Computed values

We ran HSE06 on kyawthuite (BiSbO4) (space group C2/c) and found that its calculated band gap is 4.32 eV.
We ran r2SCAN on LuIrIn5 (space group P4/mmm) and found that its volume per atom is 22.5 Å3/atom.
When NaFe2O3 (space group P-3m1) is calculated with r2SCAN+rVV10, the largest atom-resolved magnetic moment is 3.54 μ_B, the saturation magnetization is 0.00 T and the Fermi-level spin polarization magnitude is 0.0 %.
We ran r2SCAN on V3Fe4Cu (space group Cmmm) and found that its crystal density is 7.58 g/cm³, its energy relative to competing phases is 115 meV atom⁻¹, its cohesive energy (E_coh) is 4.56 eV atom⁻¹ and its electronic DOS g(EF) is 0.72 per eV per atom.
When MnSbF₈ (space group P1̄, No. 2) is calculated with r2SCAN+U+rVV10, the volume per atom is 14.1 Å3/atom.
We ran r2SCAN+U on Ba₂Co₂O₅ (space group Amm2, No. 38) and found that its volume per atom is 14.7 Å3/atom.
We ran r2SCAN+rVV10 on Cs₂GaSnBr₆ (space group R3m, No. 160) and found that its magnetic moment is 0.00 μB per atom.
We ran r2SCAN on La₂RhAu (space group Amm2, No. 38) and found that its shear modulus of elasticity is 21 GPa and its E is 56 GPa.